formula, symmetry, case, theory, remark, result
Sr2FeTaO6, "Fm-3m, No. 225", "neutral V_O defect, simulation box of 30 atoms", r2SCAN, "not the ground state; doubtful: the run may have ended in a false, metastable or unconverged electronic or spin state", calculated E_gap (HOMO-LUMO) 0.000 eV
BaAuSb, "P6_3/mmc, No. 194", "Cs_Ba defect, substituted fraction x = 1/8", HSE06, -, calculated E_gap (HOMO-LUMO) 0.000 eV
ζ-Nb2O5, -, "Pb_Nb defect, substituted fraction x = 1/8", HSE06, -, calculated E_gap (HOMO-LUMO) 1.851 eV; M_tot per cell 1 Bohr magnetons; largest atomic spin magnetic moment 0.601 Bohr magnetons
CaP2O4H4, "C2/c, No. 15", "neutral V_P defect, simulation box of 44 atoms", HISS, -, calculated E_gap (HOMO-LUMO) 3.570 eV; M_tot per cell 1 Bohr magnetons; largest atomic spin magnetic moment 0.131 Bohr magnetons